Computed values

Crystal & Symmetry & Theory & R at λ = 450 nm [%] & R at λ = 550 nm [%] & R at λ = 633 nm [%] & R at λ = 650 nm [%] \\
\hline
NiLaSi & P2$_1$/c, no. 14 & r²SCAN & 47 & 52 & 49 & 49 \\
ordered MgHf$_{0.5}$Zr$_{0.5}$ & P2$_1$/m, no. 11 & r²SCAN & 61 & 65 & 62 & 60 \\
PdTi$_2$C & R$\bar{3}$m, no. 166 & r²SCAN & 45 & 44 & 43 & 43 \\
Pd$_6$Mg$_2$BAs & P$\bar{1}$, no. 2 & r²SCAN & 49 & 56 & 56 & 56 \\
AuCuPd$_2$ & P4/mmm, no. 123 & r²SCAN & 53 & 59 & 64 & 65 \\
Zn$_4$La$_3$Ge$_4$ & Immm, no. 71 & r²SCAN & 50 & 49 & 49 & 49 \\
Ga$_4$CoY$_2$Ge$_2$ & I4/mmm, no. 139 & r²SCAN & 50 & 48 & 49 & 50 \\
Sn$_4$BiTe$_5$ & I4/m, no. 87 & r2SCAN+rVV10 & 73 & 74 & 78 & 77 \\
Ti2CuGa3 & Fmmm & r²SCAN & 43 & 42 & 45 & 46 \\
Pd5AuTe & P4/mmm & r²SCAN & 58 & 59 & 62 & 62 \\
Ga$_4$CuRh$_3$Sr$_2$ & P$\bar{4}$m2, no. 115 & r²SCAN & 55 & 57 & 61 & 62 \\
Cu$_3$PdLa$_2$ & Pmm2, no. 25 & r²SCAN & 50 & 45 & 53 & 58 \\